Calculated properties

| crystal | case | theory | remark | result |
|---|---|---|---|---|
| (111)-oriented CoSi$_2$ with a bare surface ending in the atomic planes Si, Co, Si | surface Co atom (bonded to 7 Si, and to Si of the adsorbate; 0.4 Å below the adsorbate-free surface's top heavy atom) beside intact adsorbed SiH2(NMe2)2, surface concentration Γ = 0.91 nm⁻² | PBEsol ΔSCF on r2SCAN+rVV10 geometries | its lab check passed, but had no case like this; partly dissociated, with a bond stretched by over 18% | E$_B$(Co 2p3/2) − E$_B$(substrate Co 2p3/2) 0.09 eV |
| clean (0001) surface of cobalt | surface Co atom (bonded to 9 Co, and to Cl of the adsorbate; 0.1 Å above the adsorbate-free surface's top heavy atom; one of 2 alike) beside intact adsorbed MoO2Cl2, surface concentration Γ = 1.19 nm⁻² | r2SCAN ΔSCF on r2SCAN+rVV10 geometries | its lab check passed, but had no case like this; partly dissociated, with a bond stretched by over 18%; at best metastable, as a reacted form is lower; about the mean of a spin-split line | E$_B$(Co 2p3/2) − E$_B$(substrate Co 2p3/2) -0.17 eV; initial-state term of ΔE$_B$(Co 2p3/2) relative to the substrate line -0.21 eV; final-state component of the Co 2p3/2 CLS (referenced to the substrate line) 0.04 eV |